Computed values

We ran r2SCAN meta-GGA on Sn on Si's site next to interstitial O in alpha-quartz SiO2 in P3221 (charge -2, C1 symmetry) and found that its length of the shortest O–Si bond at the defect center is 1.792 Å and its net integrated spin magnetization is 0 Bohr magnetons.